- H interstitial in amorphous In-Zn-O (In:Zn = 1:1), 162-atom sample no. 7, Fermi level at the conduction band minimum, against ½H2: HSE06 (relaxed in HSE06) (remark: a learned potential made the glass; the activation energy is too high, to judge by measurements) E$_f$ + E$_m$ (lowest formation energy, long-range migration barrier), q = +1 -0.23 eV
- NH-covered Rh(211), 1.07 nm² cell: rev-vdW-DF2 Φ(θ = 13.1 nm⁻²) 3.39 eV, average Bader charge per adsorbate at a coverage of 13.1 nm⁻² -0.54 e, Φ(θ = 15.0 nm⁻²) 3.50 eV, average Bader charge per adsorbate at a coverage of 15.0 nm⁻² -0.51 e, Φ(θ = 16.9 nm⁻²) 3.53 eV, average Bader charge per adsorbate at a coverage of 16.9 nm⁻² -0.49 e
- the aqueous cleavage of the Si-N bond of SiH(OH)2-NHSiH3 (a cluster model of silicon nitride) by water (helped by H3PO4), 3 further explicit waters, etchant at 1 mol/L, associative path: r2SCAN-D4/SMD//B3LYP-D4 (remark: this method missed its lab check; the change with temperature is unreliable; ωB97M-V's Si-N barriers are far below those from measured etch rates) per-bond log10 TST rate (rate in s⁻¹) for 1 M etchant at T = 80 °C 5.2, per-bond log10 TST rate (rate in s⁻¹) for 1 M etchant at T = 160 °C 4.6
- Cl substituting for Al at the metastable form of the coincidence interface of Al-terminated θ-CuAl2(001) with Ta-terminated WC-type TaN(0001), one solute atom per 1.08 nm², matched at 3:15 surface cells, rotated by 15°, TaN strained by 0.1% and -3.7%: r2SCAN meta-GGA (remark: not checked against measurements; an idealized interface, with no sites tried inside the TaN; the clean interface may be only metastable; the fracture surfaces are metastable; the host has moments that may be an artifact; the conductor would break within itself first) fracture-surface segregation energy of a substitutional solute relative to bulk CuAl$_2$, solute on the CuAl$_2$ side (negative if bound) -3.92 eV
- HfO$_2$($\bar{1}$11) (monoclinic, hydroxylated, 2.3 terminal OH nm⁻² + 2.3 bridging OH nm⁻²), surface O atom (bonded to H, O and Hf; donating an H bond to F; 0.1 Å below the adsorbate-free surface's top heavy atom) beside reacted F2 (split into 2 × F (on Hf)), coverage 0.76 per nm²: r2SCAN+rVV10 (remark: other products may be lower) bonded O–H distance 0.99 Å, interatomic distance between bonded O atoms 1.47 Å, bonded O–Hf distance 2.28 Å, H-to-acceptor separation in the H bond donated to fluorine 1.71 Å
- Cu2O(100) with 5.6 bridging OH per nm² (a model of copper's native oxide), reaction O-H* + Mo(cht)(CO)3 → O-Mo(CO)3(cht·H)* (Mo(cht)(CO)3 = tricarbonyl(cycloheptatriene)molybdenum), 1.43 nm² cell: rev-vdW-DF2//r2SCAN+rVV10 (remark: not checked against measurements) energy change of reaction from isolated reactants to adsorbed products -0.34 eV
- silanol-terminated SiO$_2$ (α-cristobalite, (101) face) with 4.9 single ≡Si–OH sites per nm², C atom (in C4H12NSi; bonded to 3 H and C; one of 3 alike) of the adsorbed product of the step O-H* + SiH2(NHtBu)2 → O-SiH2(NHtBu)* + tBuNH2, coverage 0.61 per nm²: r2SCAN+rVV10 (remark: the product may have lower forms) bonded C–H distance 1.09 Å, interatomic distance between bonded C atoms 1.53 Å, z − z(top heavy atom of the adsorbate-free surface) 3.5 Å
- the gas-phase dissociation Si(OH)2(OEt)⁺ → Si(OH)(OEt) + OH⁺: ωB97M-V//ωB97X-D3(BJ) (remark: not checked against measurements) energy of dissociation at 0 K 9.94 eV
- the aqueous cleavage of the Si-O bond of Si(OSiH3)(OH)F-OSiH3 (a cluster model of SiO2) by water (helped by H3PO4), 3 further explicit waters, etchant at 1 mol/L, associative path: LC-ωPBE-D3(BJ)/SMD//B3LYP-D4 (remark: this method missed its lab check) relative Gibbs energy of the post-reaction complex (25 °C, separated reactants as zero) 26.7 kJ mol⁻¹
- Ga-Zn-O in the amorphous phase (Ga:Zn at. ratio 5:1), Ga atom (neighbours O at 1.80, 1.85 and 1.90 Å; H at 1.58 Å; nearest metal Ga at 3.08 Å; 1.58 Å from the defect) at an O vacancy holding one H (charge +1; as H on metal; the missing O was bonded to 3 Ga; nearest metals Ga at 1.8 Å, Ga at 2.0 Å, Ga at 2.0 Å, Zn at 3.2 Å and Ga at 3.4 Å): LAK on r2SCAN geometries (remark: such values missed their lab check; a learned potential made the glass; includes a lasting rearrangement of the glass) gallium-71 quadrupolar coupling C_Q -21.9 MHz, electric field gradient asymmetry parameter 0.47
- the reaction N2H4* → NH2NH* + H* on Mo(110) precovered with 6.2 Br per nm², 1.12 nm² cell: optB88-vdW//rev-vdW-DF2 (remark: the same calculation in rev-vdW-DF2 missed its lab check on clean surfaces' barriers) activation energy (E$_a$) relative to the adsorbed reactant state 0.81 eV, reverse activation energy relative to the separately adsorbed products 1.79 eV, transition-state destabilisation relative to the clean surface, both energies referenced to the gas (positive = less stable) 0.34 eV
- layered hexagonal (held flat) AlN with In on 16.7% of the cation sites, clamped to the wurtzite phase's (0001) plane at -2% biaxial strain, one quasi-random Al40In8N48 cell: r2SCAN meta-GGA (remark: not checked against measurements) energy relative to the wz film 655.2 meV per formula unit
- decomposition of surface-bound cyclo[C(C(C)(CH$_2$))CCHC(CH$_3$)(O)CHCH] to adsorbed cyclo[C(C(C)(CH$_2$))CCC(CH$_3$)(O)CHCH] and adsorbed H over Ru(10$\bar{1}$1): RPBE//rev-vdW-DF2 (remark: not checked against measurements) ΔE$_r$ (each adsorbed species calculated separately) -0.10 eV
- clean Cu(111), reaction RuCp2 → C10H9Ru* + H* (by C-H scission; RuCp2 = bis(cyclopentadienyl)ruthenium) at a full inhibitor layer of acetylacetone (enol) (bound by Hacac → C5H7O2* + ½ H2; 2.7 per nm²), 1.48 nm² cell, gas at 10 Pa: transition-state theory on rev-vdW-DF2//r2SCAN+rVV10 (remark: not checked against measurements; assumes that the H is carried off; the inhibitors move aside, over an unknown barrier; with estimated vibrations) log10(r$_{net}$ / s⁻¹) per site at 150 °C, competing reactions neglected -13.3, log10(r$_{net}$ / s⁻¹) per site at 250 °C, competing reactions neglected -10.7, log10(r$_{net}$ / s⁻¹) per site at 350 °C, competing reactions neglected -8.9
- amorphous Ga2O3, O atom (bonded to 3 Ga; 3.72 Å from the defect) at interstitial H (charge -1; as H on metal; nearest metals Ga at 1.6 Å, Ga at 2.8 Å, Ga at 2.9 Å, Ga at 3.0 Å and Ga at 3.2 Å): HSE06 on r2SCAN geometries (remark: such values missed their lab check; a learned potential made the glass; usually not the lowest form at this charge) ¹⁷O C_Q 5.82 MHz
- polar o-HfO$_2$ with 6.25% of the cations replaced by Si, stress-free, one quasi-random Hf30Si2O64 cell, single domain, axis 1 the long one and 3 along the polarization as counted from fluorite: r2SCAN meta-GGA (remark: not checked against measurements) elastic tensor component C$_{11}$ 258 GPa, elastic tensor component C$_{22}$ 392 GPa, elastic tensor component C$_{33}$ 377 GPa, elastic tensor component C$_{23}$ 135 GPa, elastic tensor component C$_{13}$ 61 GPa, elastic tensor component C$_{12}$ 114 GPa